{"compound": "BaSr3Mg2S4Br4", "space_group": "Amm2", "method": "AM05", "electron band mass [m₀]": 0.52}
{"compound": "ZrP2O6F2", "space_group": "P-3m1", "method": "r²SCAN+D3(BJ)", "remark": "doubtful", "electron band mass [m₀]": 1.13}
{"compound": "Ga2AlInSe2S2", "space_group": "Cm", "method": "r²SCAN+D3(BJ)", "electron band mass [m₀]": 0.18}
{"compound": "Al3GaTi2O10", "space_group": "Cm", "method": "DFT (r2SCAN)", "electron band mass [m₀]": 2.63}
{"compound": "Bi2STeI2", "space_group": "Pm", "method": "HISS+SOC", "electron band mass [m₀]": 0.26}
{"compound": "ZnCdHg2Te4", "space_group": "P-42m", "method": "DFT (r2SCAN)", "electron band mass [m₀]": 0.03}
{"compound": "SrMgSe2", "space_group": "R-3m", "method": "TASK", "electron band mass [m₀]": 0.41}
{"compound": "Sn3SSe5", "space_group": "P31m", "method": "DFT (LDA)", "electron band mass [m₀]": 0.25}
{"compound": "Ca3MgNb2N6", "space_group": "P1", "method": "hybrid DFT (HSE06)", "electron band mass [m₀]": 0.87}
{"compound": "Al3As2Sb", "space_group": "Pmn21", "method": "DFT-PBEsol", "electron band mass [m₀]": 0.33}
{"compound": "SiGeO4", "space_group": "C2221", "method": "DFT-PBEsol", "electron band mass [m₀]": 0.52}
{"compound": "InGaWO6", "space_group": "P-421m", "method": "DFT (r2SCAN)", "electron band mass [m₀]": 0.65}
{"compound": "GaPbIO6", "space_group": "P312", "method": "r²SCAN+rVV10", "electron band mass [m₀]": 0.51}
{"compound": "MgAcReO6", "space_group": "P312", "method": "DFT (r2SCAN)", "electron band mass [m₀]": 1.17}
{"compound": "Ba2SrCaSe2S2", "space_group": "P2/m", "method": "DFT-PBEsol", "remark": "doubtful", "electron band mass [m₀]": 0.41}
{"compound": "AgCdGaTe3", "space_group": "Cm", "method": "HISS+SOC", "electron band mass [m₀]": 0.10}
{"compound": "Na2PdZnO4", "space_group": "P2/m", "method": "HSEsol", "electron band mass [m₀]": 0.58}
{"compound": "K4ZnSb2", "space_group": "R-3m", "method": "DFT (r2SCAN)", "electron band mass [m₀]": 0.25}
{"compound": "MgNbRuAl", "space_group": "F-43m", "method": "WC", "electron band mass [m₀]": 0.29}
{"compound": "Ge2ZnO2Br2", "space_group": "P-1", "method": "r²SCAN+rVV10", "electron band mass [m₀]": 0.45}
{"compound": "CaOCl", "space_group": "C2/m", "system": "free-standing 2D crystal, 2-layer stack", "method": "r²SCAN+D3(BJ)-ATM", "remark": "doubtful", "electron band mass [m₀]": 0.85}
{"compound": "HfSnS4", "space_group": "P21/m", "method": "DFT-PBEsol", "electron band mass [m₀]": 0.79}
{"compound": "ZrGe2N4", "space_group": "I-42d", "method": "DFT-PBEsol", "electron band mass [m₀]": 0.68}
{"compound": "SnZrBr6", "space_group": "R-3", "method": "DFT (r2SCAN)", "electron band mass [m₀]": 0.57}